First-principles data

trigonal Bi2GaIn [#156] | HSE06 hybrid DFT | atomic volume: 35.2 A^3/atom
tetragonal Ga5P4Sb [#119], on the lattice of Ga5As4Sb | MACE-MPA-0 (machine-learned potential) (remark: without LO-TO splitting) | highest-frequency Γ mode without LO–TO splitting: 314 1/cm
tetragonal GaCo2Y3 [#123] | HSE03 | average DOS within approximately ±0.2 eV of the Fermi level: 0.461 states/eV per atom | spin polarization around the Fermi energy: -2.88 % | largest local magnetic moment (spin contribution): 1.709 μ_B
tetragonal InGa2Zr [#123] | PET-MAD-S 1.6 (machine-learned potential) | G_VRH: 30.28 GPa | Young's modulus E in the Hill approximation: 80.84 GPa | C11: 114.1 GPa | C12: 85.41 GPa | C13: 58.70 GPa | C33: 107.5 GPa
rhombohedral Pd3CdMgSi [#160] | DFT-LDA (remark: doubtful: it includes the strain energy of another functional's geometry) | formation enthalpy: -0.61 eV atom⁻¹
tetragonal IrCeSi3 [#107] | GGA-PBEsol | spin polarization around the Fermi energy: 33.47 %
cubic LiRbS [#216] | HSE06 hybrid DFT | calculated Eg (direct): 3.494 eV
CsLuS2O8 [P-3m1] | r2SCAN+D3(BJ)-ATM | atomic volume: 17.8 A^3/atom